Calculated properties

Ag2CuAl (space group P3m1) by r²SCAN -> near-Fermi-level density of states (DOS, window half-width ≈ 0.2 eV) 0.256 states/eV per atom, average v_F 9.066 10⁵ m/s, intraband plasma frequency ω_p (isotropic average) 7.141 eV, ω_p (basal plane) 7.185 eV, c-axis Drude plasma frequency 7.051 eV, bulk resistivity × MFP, directional mean 10.56 10⁻¹⁶ Ω m²
B11 TiAg (space group P4/nmm), +1.5% biaxial strain in the (001) plane by PBE+rVV10L -> near-Fermi-level density of states (DOS, window half-width ≈ 0.2 eV) 0.443 states/eV per atom, average of the two in-plane principal stresses (tension taken as positive) 2.084 GPa